DFT results

Calculations on Hf3Si (I-4, #82) with rVV10 yield a density of states N(E) averaged over approximately EF ± 0.4 eV of 0.883 states/eV per atom.

With GGA-PBEsol, we obtain for Ga3V2 (P-1, #2) a cell volume per atom of 14.3 Å³/atom.

Calculations on a (001)-oriented surface of NiSb2 (Pa-3, #205) (6.2 Å thick film) with r2SCAN+rVV10 yield a surface formation energy of 0.82 J/m2.

With BEEF-vdW, we obtain for a neutral La vacancy in BaLaPd2As2 (P-3m1) (24-atom cell) a density of states N(E) averaged over approximately EF ± 0.4 eV of 0.713 states/eV per atom.

Calculations on SnScO2 (R-3m, #166) with GGA-PBEsol yield a lowest zone-centre optic mode frequency (negative when imaginary) of 61.51 cm⁻¹.

Calculations on Ag2Pt (P-3m1, #164) with GGA-PBEsol yield a formation enthalpy of -0.04 eV atom⁻¹.

With r2SCAN meta-GGA, we obtain for a substitutional aluminum impurity at the gallium site (Al(Ga)) in GaPt4Sc5 (P4/mmm, #123) (1 of 4 replaced) a lattice parameter along the a axis of 3.292 Å, a length of lattice vector c of 16.60 Å, a mean dopant-site bond length (CN = 14) of 3.050 Å and a relative change in volume per atom of 0.311 %.

Calculations on Cu2Au4Ag4Mn (Cm, #8) with HSE06 hybrid DFT yield a net spin moment of 0.41 Bohr magnetons per atom.

Calculations on a substitutional vanadium impurity at the tantalum site (site 1 of 2) in NbTaAsP (Pc, #7) (1 of 8 replaced) with r2SCAN+rVV10 yield a ΔE_sub of 0.48 eV.

Calculations on Ti4BN2 (Cmcm, #63) with MVS yield a density of states N(E) averaged over approximately EF ± 0.4 eV of 0.434 states/eV per atom.

Calculations on CuAu2Sr (R-3m, #166) with GGA-PBEsol yield a density of states N(E) averaged over approximately EF ± 0.2 eV of 0.284 states/eV per atom and a Fermi-surface average of vF of 7.796 10⁵ m/s.

Calculations on the (100) surface of Au5Ag2Al (Pbam) (5.6 Å film) with MGGAC yield a density of states N(E) averaged over approximately EF ± 0.2 eV of 0.361 states/eV per atom.